DFT results

Crystal  Symmetry  System  Method  Remark  Highest Γ-point phonon frequency [1/cm]
Li2LaGaO4  I-42m, No. 121  constrained to the Li2LaAlO4 lattice  DFT-HSE06  without LO-TO splitting  642
In6N3PAs2  P31m  at 2 GPa  DFT-r2SCAN  without LO-TO splitting  509
Ca2Pt3Sb  R-3m, No. 166  -  MACE-MPA-0 (machine-learned potential)  without LO-TO splitting  206
TaTi3Mo4  Pmmm, No. 47  -  PET-OMat-S (machine-learned potential)  without LO-TO splitting  248
MgCd2Sn  P4/mmm  -  SevenNet-l3i5 (machine-learned potential)  without LO-TO splitting  143
Li4HCl2Br  P2/m, No. 10  -  DFT-r2SCAN  without LO-TO splitting  798
Hg2Zn2SeTe3  P-4m2  -  DFT (LDA)  without LO-TO splitting  194
RbMgCuSe2  P2/c, No. 13  constrained to the KMgCuSe2 lattice  DFT-r2SCAN  without LO-TO splitting  337
orthorhombic molybdenum monoboride  -  (010) in-plane biaxial strain of +1%  DFT-PBEsol  without LO-TO splitting  670
CdIn2SnAs4  I-42m, No. 121  -  DFT-PBEsol  without LO-TO splitting  221
CsCdYF6  P312, No. 149  constrained to the RbCdYF6 lattice  DFT-r2SCAN  without LO-TO splitting  465
Na2IrNi  R3m, No. 160  -  r2SCAN+D3(BJ)  without LO-TO splitting  222
SrCa2PbTeSe3  Pm  -  DFT-r2SCAN  without LO-TO splitting  220
Cu7Ga  Fm-3m, No. 225  -  PET-OMat-S (machine-learned potential)  without LO-TO splitting  241
CuTi2As3  P-4m2  -  DFT-HSE06  without LO-TO splitting  297
Au2AgZn  P4/mmm, No. 123  pressure: 12 GPa  PET-OMAD-S (machine-learned potential)  without LO-TO splitting  215